Calculated properties

When Ga on Si's site near the interface of Si3N4 on the polar faces of GaN (5.0 Å into the amorphous Si3N4 from interface 2, the N face, (000-1), of GaN against Si3N4, at a site bonded to 4 N) is calculated with HISS (remark: one site in one model; the same calculation in HSE06 missed its lab check), the transition level above valence band of GaN (0/-1) is 2.51 eV.
We ran HISS on V_Ga close to the coherent Al0.25Ga0.75N/GaN(0001) heterointerface, Al0.25Ga0.75N strained to GaN (4.2-Å depth in GaN relative to interface 2, (000-1) (N-polar) GaN face adjoining Al0.25Ga0.75N, bonded to 4 N atoms) (remark: one site in one model; the defect moves or rebonds away from this site; includes a wider rearrangement of the stack; the same calculation in HSE06 missed its lab check) and found that its transition level above valence band of GaN (+4/+3) is 0.36 eV and its transition level above valence band of GaN (+3/0) is 1.05 eV.
We ran TASK on N-vacancy defect near the interface between Al2O3 and GaN(0001) (in the GaN, 0.9 Å away from interface 2 with Al2O3, nitrogen face (000-1)) (remark: one site in one model; one charge is only metastable; the same calculation in HSE06 missed its lab check) and found that its transition level above valence band of GaN (+2/+1) is -0.20 eV, its transition level above valence band of GaN (+1/0) is 3.42 eV and its transition level above valence band of GaN (0/-1) is 3.54 eV.
When a Ga vacancy near the interface between SiO2 and GaN(1-100) (depth 3.4 Å in GaN from interface 2, 4 N nearest neighbours) is calculated with TASK (remark: one site in one model; one charge is only metastable; the defect moves or rebonds away from this site; the same calculation in HSE06 missed its lab check), the transition level above valence band of GaN (+2/0) is -0.08 eV.